Simulation summary

Q: What does PET-OMAD-S (machine-learned potential) give for W3Al [Immm] (+1.2% strain applied along the [001] axis)?
A: The energy relative to the unstrained cell is 1.520 meV/atom and the uniaxial stress, positive in tension is 2.669 GPa.